{"compound": "a-InGaZnO4 at a low density of 5.53 g/cm³", "system": "Ga atom (bonded to 4 O at 1.81 to 1.90 Å), defect-free, melt-quenched sample 4", "method": "r2SCAN meta-GGA", "remark": "such values missed their lab check; a learned potential made the glass", "gallium-71 quadrupolar coupling C_Q [MHz]": 15.2, "quadrupole asymmetry parameter η": 0.87}